Crystal & Symmetry & Case & Functional & Result \\
\hline
MnFeF6 & P1 & - & r2SCAN+U & transport spin polarization for the optimal current direction 0.00 %; largest altermagnetic splitting between spin-up and spin-down bands 0.00 eV; mean altermagnetic band splitting 0.000 eV \\
rhombohedral GeTa$_2$Te$_6$ & R$\bar{3}$m & - & r2SCAN+rVV10 & atomic volume 28 Å³/atom \\
TiO & P-62m & (11-22) surface & DFT (r2SCAN) & surface energy σ 1.8 J/m^2 \\
triclinic Zn$_2$PdIrS$_5$ & P1 & - & r2SCAN+rVV10 & atomic volume 18 Å³/atom \\